Within RPBE//rev-vdW-DF2, atomic O on I-precovered Mo(110) (5.3 I/nm²) (1.12 nm² cell) (remark: the same calculation in rev-vdW-DF2 missed its lab check on clean surfaces) is found to have a formation energy (against H2O(g) and H2(g)) of -1.01 eV and a change in adsorption energy from the clean surface (positive if weaker) of 0.40 eV. an O vacancy near the interface of orthorhombic HfO2(100) on amorphous SiO2 (0.7 Å into the orthorhombic HfO2 from interface 1, at a site bonded to 2 Hf, Fermi level at the VBM of orthorhombic HfO2, against O2 molecules) was studied in r²SCAN (remark: one site in one model; not checked against measurements), where its formation energy (charge +1) equals 2.68 eV and its formation energy (charge 0) equals 6.81 eV. Within r2SCAN+rVV10//rev-vdW-DF2, CH2OH* on dmpd-precovered Ru(0001) (1.3 dmpd/nm²) (1.59 nm² cell, dmpd: 2,4-dimethylpentadienyl) (remark: the same calculation in rev-vdW-DF2 missed its lab check on clean surfaces) is found to have a formation energy (against CH4(g), H2O(g) and H2(g)) of 0.95 eV. Within HISS, near-interface Ga vacancy in a pseudomorphic In0.5Ga0.5As/InP(001) heterostructure (5.2 Å into the In0.5Ga0.5As from interface 1, at a site bonded to 4 As, Fermi level at the VBM of In0.5Ga0.5As, against α-Ga) (remark: one site in one model; the defect moves or rebonds away from this site; a hybrid's energy for a metal is a doubtful reference; not checked against measurements) is found to have a formation energy (charge +3) of 2.99 eV, a formation energy (charge +2) of 3.38 eV and a formation energy (charge 0) of 4.16 eV.